crystal	space group	theory	remark	compression modulus [GPa]
RhPt<sub>5</sub>Ag<sub>4</sub>	P4/mmm, no. 123	MACE-MPA-0 (machine-learned potential)	-	153
CaCrF<sub>6</sub>	R-3, no. 148	DFT-HSE06	doubtful: it relaxed to a cell whose proportions differ from the given one's by over 8%	7